Zr₄V₈N₇ [Cmm2] was studied in DFT-PBE, where its density equals 6.49 g/cm³, its energy above competing phases equals 67 meV/atom, its cohesive energy equals 6.65 eV/atom and its states at Fermi level equals 0.61 per eV per atom.

RuTcBr₂Cl₄ [C2/m] was studied in r²SCAN+rVV10, where its density equals 4.21 g/cm³, its energy above competing phases equals 2 meV/atom and its cohesive energy equals 3.48 eV/atom.

Within DFT-r2SCAN, Ru₂SiB₂ [I4/mmm] is found to have a density of 7.90 g/cm³, an energy above competing phases of 405 meV/atom, a cohesive energy of 5.98 eV/atom and a states at Fermi level of 0.20 per eV per atom.

Within r²SCAN+rVV10, Ba2AsH [P4/nmm] is found to have a density of 5.14 g/cm³, an energy above competing phases of 17 meV/atom and a cohesive energy of 3.56 eV/atom.

Li₅Ti₃O₈ [F222] was studied in DFT-r2SCAN, where its density equals 3.59 g/cm³, its energy above competing phases equals 3 meV/atom and its cohesive energy equals 5.66 eV/atom.

K3NbAs2 [Ibam] was studied in DFT-r2SCAN, where its density equals 3.14 g/cm³, its energy above competing phases equals 105 meV/atom and its cohesive energy equals 2.99 eV/atom.

Within DFT-PBE, K₂NaOsO₆ [Fm3̄m] is found to have a density of 4.25 g/cm³, an energy above competing phases of 80 meV/atom, a cohesive energy of 4.28 eV/atom and a states at Fermi level of 0.71 per eV per atom.

Co2P2O7 [C2/m] was studied in r²SCAN+U, where its density equals 4.07 g/cm³.

diselenium dibromide [Aea2] was studied in r²SCAN+rVV10, where its density equals 4.41 g/cm³, its energy above competing phases equals 1 meV/atom and its cohesive energy equals 2.19 eV/atom.

K2CuMnF6 [Cmmm] was studied in r²SCAN+U, where its density equals 3.73 g/cm³ and its energy above competing phases equals 7 meV/atom.

Experimentally, IrO2 (P42/mnm) has a density of 11.66 g/cm³ (tetragonal) and a cohesive energy of 4.6736 eV per atom (tetragonal, 0 K). iridium oxide [P4₂/mnm] was studied in DFT-r2SCAN, where its density equals 11.70 g/cm³, its cohesive energy equals 5.22 eV/atom and its states at Fermi level equals 0.469 per eV per atom.

Within DFT-PBE, RbGaTe₂ [I4/mcm] is found to have a density of 4.73 g/cm³, an energy above competing phases of -42 meV/atom and a cohesive energy of 2.75 eV/atom.

Within DFT-PBE, HfTaGe [P4/nmm] is found to have a density of 12.91 g/cm³, a cohesive energy of 6.64 eV/atom and a states at Fermi level of 0.39 per eV per atom.

Experimentally, NaMgF3 (Pnma) has a density of 3.058 g/cm³ (neighborite, perovskite type, Pcmn, X-ray density). Within DFT-r2SCAN, sodium magnesium fluoride [Pnma] is found to have a density of 3.12 g/cm³, an energy above competing phases of -31 meV/atom and a cohesive energy of 4.60 eV/atom.

Na₃Fe₆O₁₀ [Cm] was studied in r²SCAN+U, where its density equals 4.44 g/cm³, its energy above competing phases equals 77 meV/atom and its states at Fermi level equals 0.24 per eV per atom.

Within DFT-r2SCAN, NbVCo₄Zn₂ [P4/mmm] is found to have a density of 8.60 g/cm³, an energy above competing phases of 8 meV/atom, a cohesive energy of 4.28 eV/atom and a states at Fermi level of 0.32 per eV per atom.